Calculated properties

At the PBEsol level, trigonal Ti$_{2}$GeO$_{6}$ (P$\bar{3}$1m, no. 162) (remark: without LO-TO splitting) shows a highest-frequency Γ mode without LO–TO splitting of 737 cm-1.